Formula & Theory & Calculated band gap [eV] & observed \\
\hline
zinc-blende Ge$_{0.5}$Si$_{0.5}$ & evGW0 & 1.30 & Ge0.5Si0.5 (alloy, amorphous): optical gap 1.45 eV (film, hydrogenated a-Si,Ge:H, about 50 at.% Ge, glow discharge, Tauc plot) \\